First-principles data

Formula; Symmetry; System; Functional; Remark; Result
amorphous In-Ga-O with In:Ga = 2:1; -; "O atom (bonded to 3 In and 1 Ga; 3.29 Å from the defect) at interstitial H (charge -1; as a hydroxyl; nearest metals Ga at 2.3 Å, In at 2.6 Å, Ga at 2.7 Å, In at 3.0 Å and Ga at 3.5 Å)"; r2SCAN meta-GGA; "not checked against measurements; a learned potential made the glass; it may ionize in a larger cell; metals trap two of the electrons, and in HSE06 such forms are almost never as stable as charge +1; includes a lasting rearrangement of the glass; without the cell's charged background, about 0.2 eV higher per unit of positive charge; with the core hole its sign may differ"; "initial-state O 1s binding-energy shift (relative to its element's mean in the defect-free film) 0.33 eV; initial-state O 1s binding-energy shift (relative to the same atom without the defect) -0.01 eV"
borophosphosilicate glass with three B and two P to 14 Si (modelled as Si28B6P4O75); -; reaction B-O + H2 → B-H + H-O of one molecule with one B-O bond, at one 1.37 Å bond picked for a low transition state, with the attacked B bonded to 3 O, and the leaving O to 1 B and 1 Si at an angle of 129° to the bond, with the molecule beside it, before it reacts; r2SCAN+rVV10; the glass is a bond-switching model; "Bader charge of the attacked B 2.44 e; Bader charge of the leaving O -1.62 e; Bader charge of the molecule's attacking H -0.07 e; Bader charge of the transferred H 0.07 e"
pristine β-Ga2O3(010); -; "C atom (in C5HF6O2; bonded to O and 2 C) of reacted hexafluoroacetylacetone (enol) (split into C5HF6O2 (on Ga and O) and H (on O)), surface coverage 0.73 nm⁻²"; r2SCAN on r2SCAN+rVV10 geometries; "the surface is metastable, as it has a lower form; other products may be lower"; Bader charge of C (ground state) 1.01 e
shorted capacitor of polar (Pca21) Hf0.5Zr0.5O2 (001) on W(110) and under Mo(110); -; 8 cation planes thick, ordered alloy, bcc W and bcc Mo strained to fit the film, abrupt single-domain model, polarization counted from cubic fluorite, polarized toward the top interface; TASK on r2SCAN+rVV10 geometries; not checked against measurements; out-of-plane electric field in the film (negative if it opposes the polarization) -0.7 MV/cm
two-atom system of uncharged Cd and Hf in free space; -; lowest electronic state obtained, classical binary collision, repulsive part of the potential only, energy in the centre-of-mass frame; scalar-relativistic LDA; not checked against measurements; "momentum-transfer cross section (at 100 eV) 5.22 Å²; momentum-transfer cross section (at 300 eV) 3.37 Å²; momentum-transfer cross section (at 1000 eV) 1.97 Å²; momentum-transfer cross section (at 3000 eV) 1.12 Å²"
a-SiO2 (4.1 Si-CH3/nm²); -; "C atom (in a molecule with no bond to the surface; bonded to 2 H, C and Si) of intact adsorbed (3-aminopropyl)triethoxysilane, surface coverage 0.69 nm⁻²"; r2SCAN ΔSCF on r2SCAN+rVV10 geometries; "its lab check passed, but had no case like this; one small patch, and a learned potential made the glass"; core-level C 1s binding energy (from the vacuum level of the adsorbate-free surface, calibrated to one measured line) 288.81 eV
ZnS(111); F-43m; relaxed 1×1 slab with Zn and S terminations, thickness 18.7 Å, interlayer spacing at the cut 2.34 Å, outermost Zn of the Zn-terminated surface; r2SCAN meta-GGA; may depend on the slab's thickness; "outward displacement from the bulk site -0.08 Å; lateral displacement from the bulk site 0.00 Å; Bader charge 0.77 e; shortest Zn-S distance 2.277 Å"
a-InGaZnO4 at a low density of 4.75 g/cm³; -; "In atom (with a share of the trapped electrons; neighbours O at 2.12, 2.13, 2.25, 2.28 and 2.37 Å; nearest metal In at 2.80 Å; 2.38 Å from the defect) at an O vacancy holding one H (charge -1; as H on metal; the missing O was bonded to 2 In and 1 Zn; nearest metals In at 1.4 Å, In at 2.4 Å, Zn at 2.6 Å, Ga at 3.1 Å and In at 3.7 Å)"; r2SCAN meta-GGA; "not checked against measurements; a learned potential made the glass; metals trap two of the electrons, and in HSE06 such forms are almost never as stable as charge +1; without the cell's charged background, about 0.2 eV higher per unit of positive charge; with the core hole its sign may differ"; "initial-state In 1s binding-energy shift (relative to its element's mean in the defect-free film) 0.21 eV; initial-state In 1s binding-energy shift (relative to the same atom without the defect) -0.01 eV"
the aqueous cleavage of the Si-N bond of Si(NH2)3-NHCH3 (a cluster model of SiCN) by H3PO4; -; 3 further explicit waters, etchant at 1 mol/L, associative path; PBE0-D3(BJ)/SMD//B3LYP-D4; "this method missed its lab check; the change with temperature is unreliable; probably overstates the barrier, as another protonated group would leave first; ωB97M-V's Si-N barriers are far below those from measured etch rates"; "log10 of the Eyring rate per bond in s⁻¹ (80 °C, 1 mol/L of etchant) 5.6; log10 of the Eyring rate per bond in s⁻¹ (160 °C, 1 mol/L of etchant) 7.1"
neutral loss of NO on electron ionization of gaseous Ir(CO)3(NO) (products: Ir(CO)3⁺ + NO + 2 e⁻); -; -; PBE0-D3(BJ)//ωB97X-D3(BJ); not checked against measurements; thermochemical threshold energy at 0 K 9.80 eV
monoclinic ZrO2; P21/c; Al on Zr's site, in the growth that favours it most, with chemical potentials relative to the elements of -6.62 eV for Al and -9.04 eV for Zr; r2SCAN with HSE06 band edges; not checked against measurements; "formation energy with Fermi level at valence band top (charge +1) 1.60 eV; formation energy with Fermi level at valence band top (charge 0) 2.91 eV; formation energy with Fermi level at valence band top (charge -1) 3.88 eV; formation energy with Fermi level in mid gap 1.27 eV"
Cu(111) surface reaction between an adsorbed hfac ligand and NH3* that produces H(hfac)* and NH2*; -; Hhfac: hexafluoroacetylacetone (enol), hfac: hexafluoroacetylacetonate; harmonic transition-state theory on RPBE//rev-vdW-DF2; a lower minimum lies just before the saddle; "log10 of the forward rate constant in s⁻¹ (200 °C, per site at unit coverages) 5.1; log10 of the forward rate constant in s⁻¹ (300 °C, per site at unit coverages) 6.3; log10 of the forward rate constant in s⁻¹ (400 °C, per site at unit coverages) 7.0"
GaP; F-43m; coherent twin interface on the (111) plane, rotation twin, with 2×10²⁰ mobile holes per cubic centimetre; PBEsol on r2SCAN geometries; not checked against measurements; fault energy 16.0 mJ/m²
Ta; Im-3m; argon displaced off-center from the tantalum lattice site; r2SCAN + defect scattering theory; -; residual resistivity in the dilute limit 7.64 μΩ cm per at.%
free-standing brookite TiO2 nanosheet with (100) faces and 6 cation layers; -; Miller indices referred to a 9.2 × 5.4 × 5.1 Å cell, under +2% biaxial strain, clean surfaces; one-shot HSE06 on r2SCAN+rVV10 orbitals and geometries; "this method missed its lab check; the k-mesh can miss a band edge"; ionisation energy (from the bulk band edge, mean of both faces) 8.72 eV
amorphous InGaZnO_x (In/Ga/Zn molar ratio 10/1/1); -; "O atom (bonded to 3 In; to 4 In without the defect; 3.59 Å from the defect) at an O vacancy (charge 0; the missing O was bonded to 3 In; nearest metals In at 1.3 Å, In at 1.9 Å, In at 2.5 Å, In at 3.6 Å and In at 3.6 Å)"; LAK on r2SCAN geometries; "such values missed their lab check; a learned potential made the glass; includes a lasting rearrangement of the glass"; quadrupole coupling C_Q of ¹⁷O 4.39 MHz
initially bare amorphous Al2O3 surface after substitution of 2 F for each of 7.2 O atoms per nm²; -; surface unit cell of 1.11 nm²; RPBE//r2SCAN+rVV10; "a rebuilt layer, which a real surface needn't reach; one patch of a glass that a learned potential made; the slab may be too thin"; shift of the vacuum level from the unmodified surface (against the potential deep in the slab) 1.05 eV
HfCl4 on GaN(0001) with the top Ga atoms 75% NH2- and 25% NH3-covered; -; molecular adsorption, coverage 0.95 nm⁻²; r2SCAN+rVV10; the slab has an unscreened polarization field; "shortest bond from adsorbate Hf to surface N 2.29 Å; shortest hydrogen bond (N-H···Cl, from the surface's H to the acceptor) 2.21 Å; largest change in Hf-Cl bond length on adsorption 0.214 Å"
reaction HF + Ge(OH)(GeH3)2(SiH3) → GeH4 + GeF(OH)(GeH3)(SiH3) in aqueous solution; -; solutes in molecular (undissociated) form, 1 M in pure water, implicit solvation only; DLPNO-CCSD(T)/CBS//B3LYP-D4 plus ωB97M-V/SMD solvation; "checked against only a few measurements; the continuum hydrates HF too weakly"; Gibbs energy of reaction at 25 °C -32.7 kJ/mol
Ir_2/β-Si3N4(10-10), NH2 density 4.5 nm⁻², NH density 4.5 nm⁻²; -; most stable configuration found, no reaction with the surface; r2SCAN+rVV10; "this method missed its lab check; a lower flat form between the capping groups may have been missed; rests on an intact structure that is metastable against reacting with the surface"; "energy per atom relative to the bulk metal 4.11 eV; binding energy per atom against free atoms (positive if bound) 3.47 eV"
the gas-phase reaction TaCl5(CO) → TaCl5 + CO; -; -; a collision-limit estimate on PBE0-D3(BJ); not checked against measurements; log10 of an upper bound on the high-pressure rate constant in s⁻¹ (200 °C) 12.9
a shorted capacitor of polar (Pca21) Hf0.5Zr0.5O2 (111) between Ru(0001) electrodes; -; 6 cation planes thick, ordered alloy, hcp Ru strained to fit the film, abrupt single-domain model, polarization counted from cubic fluorite, with Si in place of all the outermost cations at its top interface, polarized away from the top interface, at the interface that the polarization points away from; r2SCAN+rVV10; "not checked against measurements; the film became distorted at an interface; the film reconstructed here"; "distance from the film's outermost cations to the electrode's first plane 2.75 Å; buckling of the electrode's first plane 0.13 Å; Bader charge of the nearer half of the electrode 2.44 e/nm²; mean Bader charge of the film's outermost O -1.47 e; greatest height of the film's O beyond its outermost cations 0.81 Å"
C; Fd-3m; struck C lattice atom, T = 0 K, 184 atoms, CN = 4 (C), initial velocity along [0.69 1 -0.38], 54° off the PKA→bonded neighbor vector, impact parameter b = 0.8 Å to C 4.3 Å ahead; r2SCAN molecular dynamics; "not checked against measurements; run without spin, though a magnetic state lies lower"; energy stored in the relaxed damage (after a recoil of 46.9 eV) 19.00 eV
the gas-phase dissociative ionization e⁻ + SbClBr → SbBr⁺ + Cl + 2 e⁻; -; -; B2GP-PLYP-D3(BJ)//ωB97X-D3(BJ); not checked against measurements; thermochemical threshold energy at 0 K 11.32 eV
Al3Ti growth on the Al-terminated Al3Ti(110) surface by thermal ALD with sequential pulses of Ti(CH3CH(CH3)O)4, Al(CH3)3 and finally H2; -; doses: 10 Pa for 2 s then 100 Pa for 10 s then 100 Pa for 10 s, with 5 s purges; a mean-field microkinetic model on RPBE//rev-vdW-DF2 (worse than guessing on published processes); "this model missed its lab check; the model has no sink for the precursor's carbon, so any that stays limits growth; saturation is unsure, as dense layers rebuild the surface; the cycles deposit an excess of the co-reactant's metal; the co-reactant alone keeps depositing its own metal"; "net Al growth per cycle (400 °C) 5.9 atoms/nm²; net Ti growth per cycle (400 °C) 0.00 atoms/nm²"
interstitial F at the (211) twin boundary in θ-CuAl2; -; one segregated atom for every 0.74 nm² of boundary; GGA-PBEsol; not checked against measurements; Rice-Wang change in the work of separation per solute atom (negative if embrittling) (solute left where the cleavage finds it) -0.89 eV
the gas-phase reaction TiMe2 → TiMe + Me; -; -; a collision-limit estimate on PBE0-D3(BJ); not checked against measurements; "log10 of an upper bound on the high-pressure rate constant in s⁻¹ (200 °C) -11.3; log10 of an upper bound on the high-pressure rate constant in s⁻¹ (300 °C) -6.4; log10 of an upper bound on the high-pressure rate constant in s⁻¹ (400 °C) -3.0"
gaseous Ir(CO)(PMe3); -; name: carbonyl(trimethylphosphine)iridium; ωB97M-V without VV10//ωB97X-D3(BJ); -; dipole moment 5.77 D
gas-phase dissociative electron attachment e⁻ + WOCl4(SMe2) → WOCl3(SMe2)⁻ + Cl; -; -; PBE0-D3(BJ)//ωB97X-D3(BJ); not checked against measurements; thermochemical threshold energy at 0 K 0.60 eV
fragmentation pathway [CH4]⁺ → CH3 + [H]⁺ (gas phase); -; -; ωB97M-V//ωB97X-D3(BJ); not checked against measurements; dissociation energy at 0 K 5.44 eV
one Al adatom on unpassivated Ge(100) with buckled Ge–Ge dimers in a p(2×2) arrangement; -; adsorbed without reacting with the surface; GGA-PBEsol; the same calculation in r2SCAN+rVV10 missed its lab check; binding energy against the free atom (positive if bound) 3.00 eV
free-standing HfO2 slab (parent phase: polar orthorhombic Pca21, orientation: (101), cation layers: 4); -; P along c, adsorption of 1 OH⁻ on the P+ surface and 1 H⁺ on the P− surface per 36 Å²; r2SCAN on r2SCAN+rVV10 geometries; "not checked against measurements; sensitive to the arrangement of H"; vacuum level at the polarization's positive face minus that at its negative face -0.13 eV